CaGaIrSi (R3m) | DFT-PBEsol (remark: without LO-TO splitting) | highest Γ-point phonon frequency: 356 cm-1
At₂Cs₂Na₂O (I4/mmm) | r²SCAN+D3(BJ) (remark: without LO-TO splitting) | highest Γ-point phonon frequency: 295 cm-1
Al₂Ga₂N₅Sc (R3m) | PET-OMat-S (machine-learned potential) (remark: without LO-TO splitting) | highest Γ-point phonon frequency: 758 cm-1
ScPt2In (P4/mmm) | SOGGA (remark: without LO-TO splitting) | highest Γ-point phonon frequency: 303 cm-1
HfPd₂Zn (P6₃/mmc) | DFT-PBEsol (remark: without LO-TO splitting) | highest Γ-point phonon frequency: 229 cm-1
AuKPRb (P2₁/m) | PET-OMAD-S (machine-learned potential) (remark: without LO-TO splitting) | highest Γ-point phonon frequency: 311 cm-1
awaruite (FeNi₃), uniaxially strained by -1% along [110] | SevenNet-0 (machine-learned potential) (remark: without LO-TO splitting) | highest Γ-point phonon frequency: 296 cm-1
Bi₂HfO₆Sr (R3), external pressure of 4 GPa | DFT-PBEsol (remark: without LO-TO splitting) | highest Γ-point phonon frequency: 634 cm-1
TiSe (P-6m2), on the lattice of TiS | DFT (LDA) (remark: without LO-TO splitting) | highest Γ-point phonon frequency: 380 cm-1
Ag₂AsCuS₄ (I4̄2m) | DFT-PBEsol (remark: without LO-TO splitting) | highest Γ-point phonon frequency: 339 cm-1
ThCr2Si2-type As₂BaRu₂ | DFT-PBEsol (remark: without LO-TO splitting) | highest Γ-point phonon frequency: 283 cm-1
AgAlMg₄ (I422) | DFT-HSE06 (remark: without LO-TO splitting) | highest Γ-point phonon frequency: 318 cm-1